First-principles data

Ta6Co8Be15 (Fm-3m)
functional: r2SCAN
elastic shear modulus: 129 GPa
Young's modulus E: 317 GPa

Li2Mg3BeIn2Te8 (C2)
functional: r²SCAN+rVV10
elastic shear modulus: 14 GPa
Young's modulus E: 38 GPa

Ruddlesden–Popper Ba3Zr2O7
functional: r2SCAN
elastic shear modulus: 70 GPa
Young's modulus E: 179 GPa

La4Ru12Rh3SbAs48 (R-3, no. 148)
functional: r2SCAN
elastic shear modulus: 82 GPa
Young's modulus E: 202 GPa